Simulation summary

initially bare NiSi(010) surface (Pnma, shortest axis b) at an adsorbed S coverage of 3.5 nm⁻², 1.13 nm² surface cell by r2SCAN+rVV10 (remark: a rebuilt layer, which a real surface needn't reach; from a provisional projection; the starting surface has a lower form) -> pre-modification mean ICOHP of the back bonds to Si that survive, at surface Ni that becomes bonded to 1 added S -2.15 eV, average Ni-Si back-bond ICOHP after surface modification (unbroken bonds, surface Ni with 1 added S) -2.18 eV
Si(111), with one F on each top Si atom, after adsorbing 6.9 F per nm², 1.15 nm² cell by r2SCAN+rVV10 (remark: a rebuilt layer, which a real surface needn't reach; from a provisional projection) -> mean ICOHP in the starting surface of the silicon–silicon back bonds that remain intact, surface Si subsequently bonded to 1 added F -5.65 eV, final-state average ICOHP of the unbroken back bonds to Si of surface Si atoms having 1 added F neighbours -5.72 eV